First-principles data

r²SCAN+rVV10 gives a C atom (bonded to H, 2 C and Zr; one of 5 alike) of intact adsorbed ZrCp(NMe2)3 on 0.25 ML O(hcp)/Ru(0001)-(2×2) (at a coverage of 0.99/nm²) a C–H bond length of 1.08 Å, a carbon–carbon bond length of 1.41 Å, a C–Zr bond length of 2.58 Å and a height z (z = 0 at the top heavy atom of the adsorbate-free surface) of 4.0 Å.
r²SCAN+rVV10 gives a C atom (in C12H15HfS; bonded to 3 H and C; one of 2 alike) of the adsorbed product of the step O-Hf(MeCp)2(OMe)* + H2S → O-Hf(MeCp)2(SH)* + MeOH (earlier: Hf(MeCp)2Me(OMe) binds at O-H and loses Me as CH4) on α-cristobalite SiO2(101) with 4.9 single silanols per nm² (coverage 0.61 per nm²) (remark: the product may have lower forms) a C–H bond length of 1.09 Å, a carbon–carbon bond length of 1.49 Å and a height z (z = 0 at the top heavy atom of the adsorbate-free surface) of 1.8 Å.
r²SCAN+rVV10 gives a C atom (in C2H4O; bonded to H, O and C, and to Si of the surface) of reacted MeCHO (inserted into a surface Si-Si bond) on Si(100)-(2×1), with one OH and one H on each dimer, and every OH on the same side of the row (coverage 0.85 per nm²) (remark: other products may be lower) a C–H bond length of 1.10 Å, a C–O bond length of 1.43 Å, a carbon–carbon bond length of 1.52 Å, a C–Si(surf) bond length of 1.93 Å and a height z (z = 0 at the top heavy atom of the adsorbate-free surface) of 0.0 Å.
r²SCAN+rVV10 gives a C atom (bonded to 2 H and O) of gaseous formaldehyde (HCHO) (isolated molecular species) a C–H bond length of 1.11 Å and a C–O bond length of 1.20 Å.
r²SCAN+rVV10 predicts that a C atom (in CH3; bonded to 3 H, and to Si of the surface) of reacted AlMe2(OiPr) (split into C4H10AlO (on Ni and Si) and CH3 (on Si)) on bare (010) surface of NiSi (space group Pnma, b < a and b < c) (at a coverage of 0.44/nm²) (remark: the thin slab distorts; the surface is metastable, as it has a lower form; other products may be lower) has a C–H bond length of 1.09 Å, a C–Si(surf) bond length of 1.89 Å and a height z (z = 0 at the top heavy atom of the adsorbate-free surface) of 1.9 Å.
r²SCAN+rVV10 gives a C atom (in C5H7O2; bonded to H and 2 C) of reacted acetylacetone (enol) (split into C5H7O2 (on Al and N) and H (on N)) on clean (10-10)-oriented AlN surface (at a coverage of 1.08/nm²) (remark: other products may be lower) a C–H bond length of 1.08 Å, a min. C-C bond distance of 1.34 Å, a longest C–C bond length of 1.52 Å and a height z (z = 0 at the top heavy atom of the adsorbate-free surface) of 2.3 Å.
r²SCAN+rVV10 predicts that a C atom (bonded to 3 H and C) of intact adsorbed acetic acid on adsorbate-free cubic-phase TaN(100) with structural distortion (at a coverage of 0.65/nm²) (remark: the thin slab distorts; the surface is metastable, as it has a lower form; at best metastable, as a reacted form is lower) has a C–H bond length of 1.09 Å, a carbon–carbon bond length of 1.50 Å and a height z (z = 0 at the top heavy atom of the adsorbate-free surface) of 2.8 Å.
r²SCAN+rVV10 predicts that a C atom (bonded to 3 H and C; one of 2 alike) of intact adsorbed HNEt2 on clean (110)-oriented NiAl surface (at a coverage of 1.08/nm²) has a C–H bond length of 1.09 Å, a carbon–carbon bond length of 1.51 Å and a height z (z = 0 at the top heavy atom of the adsorbate-free surface) of 3.4 Å.
r²SCAN+rVV10 gives a C atom (bonded to H, N and C, and to W of the surface; one of 2 alike) of intact adsorbed imidazole on uncovered (110) face of tungsten (at a coverage of 0.88/nm²) a C–H bond length of 1.08 Å, a C–N bond length of 1.43 Å, a carbon–carbon bond length of 1.46 Å, a C–W(surf) bond length of 2.15 Å and a height z (z = 0 at the top heavy atom of the adsorbate-free surface) of 2.1 Å.
r²SCAN+rVV10 predicts that a C atom (bonded to 3 H and O) of intact adsorbed MeOH on amorphous HfO2 with 6.7 OH groups/nm² (at a coverage of 0.84/nm²) (remark: one small patch, and a learned potential made the glass) has a C–H bond length of 1.09 Å, a C–O bond length of 1.43 Å and a height z (z = 0 at the top heavy atom of the adsorbate-free surface) of -0.6 Å.
r²SCAN+rVV10 predicts that a C atom (bonded to 3 H and C) of intact adsorbed acetic acid on clean (100)-oriented MgO surface (at a coverage of 0.71/nm²) (remark: at best metastable, as a reacted form is lower) has a C–H bond length of 1.09 Å, a carbon–carbon bond length of 1.49 Å and a height z (z = 0 at the top heavy atom of the adsorbate-free surface) of 3.0 Å.
r²SCAN+rVV10 predicts that a C atom (bonded to H and 2 C; C-C 1.36 to 1.47 Å; one of 2 alike) of intact adsorbed MgCp2 on (111) surface of iridium with 25% of its fcc hollows occupied by oxygen in a 2×2 superstructure (at a coverage of 0.98/nm²) (remark: partly dissociated, with a bond stretched by over 18%) has a C–H bond length of 1.08 Å and a height z (z = 0 at the top heavy atom of the adsorbate-free surface) of 1.7 Å.
r²SCAN+rVV10 gives a C atom (in C9H9O3Ru; bonded to 2 H and C, and to Pt of the surface) of the adsorbed product of the step Ru(dmbd)(CO)3 → C9H9O3Ru* + H* (Ru(dmbd)(CO)3 dissociates at a C-H bond of one of the diene's methyls; dmbd = 2,3-dimethylbutadiene) on uncovered (111) face of platinum (at a coverage of 0.94/nm²) (remark: the program warned about the relaxation's electronic state; the product may have lower forms) a C–H bond length of 1.09 Å, a carbon–carbon bond length of 1.48 Å, a C–Pt(surf) bond length of 2.09 Å and a height z (z = 0 at the top heavy atom of the adsorbate-free surface) of 2.3 Å.
r²SCAN+rVV10 gives a C atom (bonded to H and 3 C) of gaseous isobutane (isolated molecular species) a C–H bond length of 1.10 Å and a carbon–carbon bond length of 1.53 Å.
r²SCAN+rVV10 predicts that a C atom (in CH3Zn; bonded to 3 H and Zn) of reacted ZnMe2 (split into CH3Zn (on Ru) and CH3 (on Al and Ru)) on bare RuAl(110) (coverage 1.00 per nm²) (remark: other products may be lower) has a C–H bond length of 1.09 Å, a C–Zn bond length of 1.94 Å and a height z (z = 0 at the top heavy atom of the adsorbate-free surface) of 4.0 Å.
r²SCAN+rVV10 gives a C atom (in C6H18HfN3; bonded to 3 H and N; one of 6 alike) of the adsorbed product of the step Hf(NMe2)4 → Hf(NMe2)3* + NMe2* on clean (110)-oriented GaAs surface (at a coverage of 0.74/nm²) (remark: the product may have lower forms) a C–H bond length of 1.10 Å, a C–N bond length of 1.45 Å and a height z (z = 0 at the top heavy atom of the adsorbate-free surface) of 2.0 Å.
r²SCAN+rVV10 predicts that a C atom (in C8H21N2Si; bonded to 3 H and C; one of 6 alike) of reacted SiH2(NHtBu)2 (split into C8H21N2Si (on Co and Si) and H (on Co and Si)) on bare CoSi2(111) slab whose topmost trilayer is Si–Co–Si (at a coverage of 0.91/nm²) (remark: other products may be lower) has a C–H bond length of 1.09 Å, a carbon–carbon bond length of 1.52 Å and a height z (z = 0 at the top heavy atom of the adsorbate-free surface) of 3.5 Å.
r²SCAN+rVV10 predicts that a C atom (bonded to 2 H, and to O and Al of the surface) of intact adsorbed CH2 on amorphous Al2O3 with 7.2 OH groups/nm² (at a coverage of 0.90/nm²) (remark: one small patch, and a learned potential made the glass; the surface is metastable, as it has a lower form; at best metastable, as a reacted form is lower; a bond of the surface opens) has a C–H bond length of 1.09 Å, a C–O(surf) bond length of 1.50 Å, a C–Al(surf) bond length of 2.01 Å and a height z (z = 0 at the top heavy atom of the adsorbate-free surface) of -0.4 Å.
r²SCAN+rVV10 gives a C atom (in C2H5O; bonded to 2 H, O and C) of reacted Si(OEt)4 (split into C6H15O3Si (on O and Zn) and C2H5O (on Zn)) on clean surface of InGaZnO4 in the amorphous phase (at a coverage of 0.86/nm²) (remark: one small patch, and a learned potential made the glass; other products may be lower) a C–H bond length of 1.10 Å, a C–O bond length of 1.43 Å, a carbon–carbon bond length of 1.51 Å and a height z (z = 0 at the top heavy atom of the adsorbate-free surface) of 1.4 Å.
r²SCAN+rVV10 predicts that a C atom (in C6H17N2OZr; bonded to 3 H and C; one of 2 alike) of the adsorbed product of the step O-Zr(NEtMe)3* + H2O → O-Zr(NEtMe)2(OH)* + HNEtMe (earlier: Zr(NEtMe)4 binds at O-H and loses NEtMe as HNEtMe) on hydroxylated m-ZrO2(-111) slab with 4.5 bridge-bonded OH per nm² of surface (at a coverage of 0.75/nm²) (remark: the product may have lower forms) has a C–H bond length of 1.09 Å, a carbon–carbon bond length of 1.52 Å and a height z (z = 0 at the top heavy atom of the adsorbate-free surface) of 3.6 Å.
r²SCAN+rVV10 gives a C atom (bonded to H, O and 2 C) of intact adsorbed iPrOH on uncovered (0001) face of cobalt (at a coverage of 1.19/nm²) a C–H bond length of 1.10 Å, a C–O bond length of 1.46 Å, a carbon–carbon bond length of 1.51 Å and a height z (z = 0 at the top heavy atom of the adsorbate-free surface) of 3.1 Å.
r²SCAN+rVV10 gives a C atom (in C10H14IrO4; bonded to 3 H and C; one of 4 alike) of the adsorbed product of the step N-H* + Ir(acac)3 → N-Ir(acac)2* + Hacac on NH2- and NH-covered beta-phase Si3N4(0001) (6.0 and 6.0 per nm², respectively) (at a coverage of 0.67/nm²) (remark: the product may have lower forms) a C–H bond length of 1.09 Å, a carbon–carbon bond length of 1.50 Å and a height z (z = 0 at the top heavy atom of the adsorbate-free surface) of 4.9 Å.
r²SCAN+rVV10 predicts that a C atom (in CH3O3S; bonded to 3 H and S) of reacted MeSO3H (split into CH3O3S (on Mo) and H (on O)) on Mo(110)-(2×1) with 0.5 ML of O in threefold hollow sites (at a coverage of 0.89/nm²) (remark: other products may be lower) has a C–H bond length of 1.09 Å, a C–S bond length of 1.75 Å and a height z (z = 0 at the top heavy atom of the adsorbate-free surface) of 2.8 Å.
r²SCAN+rVV10 gives a C atom (bonded to 3 H and C; C-C 1.52 Å; one of 2 alike) of gaseous N,N'-diisopropyl-N'',N''-dimethylguanidine (Hguan) (isolated molecule) a C–H bond length of 1.09 Å.